Computed values

| formula | symmetry | method | magnetic moment per atom [Bohr magnetons per atom] |
|---|---|---|---|
| NiCo3Fe2 | C2/m | WC | 1.8 |